DFT results

Q: What does the study of adsorption in HSE06 (starting from r2SCAN's structures) give for the (11-20) face of tantalum chromium silicide (Ta2Cr3Si) (No. 194)?
A: The ΔE_H* (HSE06) is -1.244 eV.

Task: estimate the the study of adsorption in HSE06 (starting from r2SCAN+rVV10's structures) result for the (110) face of defect chalcopyrite ZnAl2Te4 (remark: at this coverage).
Answer: ΔE_H* (HSE06) 0.66 eV

Task: estimate the the study of adsorption in HSE06 (starting from r2SCAN+rVV10's structures) result for the (001) face of Cu2HgSnSe3S (No. 8) (remark: on one of two sides that nearly tie).
Answer: ΔE_H* (HSE06) 0.88 eV

Task: estimate the the study of adsorption in HSE06 (starting from r2SCAN's structures) result for the (0001) face of Cu-Au compound Cu7Au6 (No. 166).
Answer: ΔE_H* (HSE06) -0.11 eV, ΔE_S* (HSE06) -0.48 eV and HSE06 adsorption energy difference ΔE_H* − ΔE_S* 0.37 eV

Q: What does the study of adsorption in HSE06 (starting from r2SCAN's structures) give for the (011) face of Zr2SiAs3 (No. 31) (remark: on one of two sides that nearly tie)?
A: The ΔE_H* (HSE06) is -0.67 eV.

Q: What does the study of adsorption in HSE06 (starting from r2SCAN's structures) give for the (01-12) face of cobalt nickel silicide (CoNiSi4) (No. 166)?
A: The ΔE_H* (HSE06) is -0.41 eV, the HSE06 adsorption energy of CH3 is 0.27 eV and the HSE06 adsorption energy of H relative to that of CH3 is -0.68 eV.

Q: What does the study of adsorption in HSE06 (starting from r2SCAN's structures) give for the (100) face of zirconium oxide (Zr5O2) (No. 15)?
A: The ΔE_H* (HSE06) is -1.26 eV.

Q: What does the study of adsorption in HSE06 (starting from r2SCAN+rVV10's structures) give for the (0001) face of Zr3Te2S4 (No. 164) (slab: large)?
A: The ΔE_H* (HSE06) is 0.98 eV.

Q: What does the study of adsorption in HSE06 (starting from r2SCAN+rVV10's structures) give for the (010) face of Al5Sb3Te3 (No. 25) (slab: large) (remark: at this coverage)?
A: The ΔE_H* (HSE06) is -0.53 eV.

Task: estimate the the study of adsorption in HSE06 (starting from r2SCAN's structures) result for the (100) face of Cu2CdSiSe2S2 (No. 5).
Answer: ΔE_H* (HSE06) 1.45 eV

Q: What does the study of adsorption in HSE06 (starting from r2SCAN+rVV10's structures) give for the (0001) face of magnesium gallium telluride (Mg2Ga2Te5) (No. 164) (remark: at this coverage)?
A: The ΔE_H* (HSE06) is 1.54 eV.

Task: estimate the the study of adsorption in HSE06 (starting from r2SCAN+rVV10's structures) result for the (001) face of silver copper tin telluride (AgCuSnTe3) (No. 11).
Answer: ΔE_H* (HSE06) 0.013 eV, HSE06 adsorption energy of CO -0.07 eV and HSE06 adsorption energy of H relative to that of CO 0.09 eV